VMoN [P4/nmm] | r2SCAN | lowest optical phonon at the zone centre (negative if imaginary): 140.9 cm⁻¹
WMo3S8 [P-6m2], +2.25% shear strain between [1-100] and [0001] | r²SCAN+D3(BJ) (remark: without LO-TO splitting) | highest zone-center phonon: 476 cm-1
CdHgZnTe₃ [P3m1] | PET-MAD-S 1.6 (machine-learned potential) | volume: 33.0 Å³/atom
AgCuAl₂ [I4/mmm] | r²SCAN-L | density of states within about 0.2 eV of the Fermi level: 0.356 states/eV per atom | mean Fermi velocity: 8.989 10⁵ m/s
TaRhNi₂ [I4/mmm] | HSE06 | calculated band gap: 0.00 eV
AlInGa₂S₄Se₂ [P1], uniaxial [010] strain of +2.4% | MVS | calculated smallest direct gap: 1.822 eV
AgCd2InSe2S2 [Fmm2] | PET-OMat-S+D3(BJ) (machine-learned potential) | lowest optical phonon at the zone centre (negative if imaginary): 34.05 cm⁻¹
Ge7C [Pm] | LDA | formation energy: 0.31 eV/atom